Simulation summary

compound	space group	case	method	remark	result
α-AgSO4	C2/c, no. 15	-	r2SCAN meta-GGA	-	net moment 0.00 μB per atom
Ca2HoTaO6	P2_1/c, no. 14	at 600 K	r2SCAN meta-GGA	-	frequency below which heat is carried in 100 nm grains (50%) 69 cm-1; frequency below which heat is carried in 100 nm grains (90%) 315 cm-1
FeTe	Cmme	-	r2SCAN+rVV10	-	net moment 0.00 μB per atom
CaAg2MgF6	P2_1/c, no. 14	holes	HSE06+SOC	The holes are so heavy that they may hop rather than move in bands, which the calculation assumes	highest power factor over relaxation time (300 K) 4.3 ×10¹⁰ W/(m K² s); highest power factor over relaxation time (600 K) 3.6 ×10¹⁰ W/(m K² s); highest power factor over relaxation time (900 K) 3.4 ×10¹⁰ W/(m K² s)
DyOF	R-3m	holes	r2SCAN+SOC	-	highest power factor over relaxation time (300 K) 18 ×10¹⁰ W/(m K² s); highest power factor over relaxation time (600 K) 31 ×10¹⁰ W/(m K² s); highest power factor over relaxation time (900 K) 35 ×10¹⁰ W/(m K² s)
CrS2	R3m, no. 160	at 600 K	r2SCAN+rVV10	-	lattice thermal conductivity 22 W/(m K); isotopically pure lattice thermal conductivity 23 W/(m K); lattice thermal conductivity in 100 nm grains 14 W/(m K); lattice thermal diffusivity 9.5 mm²/s; isochoric heat capacity 2.35 MJ/(m³ K); heat capacity weighted anharmonic linewidth percent of frequency 0.73
infinite-layer CaCuO2	-	at 600 K	r2SCAN meta-GGA	-	frequency below which heat is carried (50%) 140 cm-1; frequency below which heat is carried (90%) 322 cm-1
Ti2WO6	C2/m	-	r2SCAN+U and HSE06	-	highest polar longitudinal frequency 709 cm-1